DFT results

HSE06 on r2SCAN geometries predicts that an In atom (bonded to 6 O at 2.08 to 2.49 Å) in InGaZnO$_4$ (amorphous, low density, 5.53 g/cm³) (quenched structure 1, no defects) (remark: such values missed their lab check, which had only other elements; a learned potential made the glass; the sign means little, as η is near 1) has a quadrupole coupling C_Q of ¹¹⁵In of -147 MHz.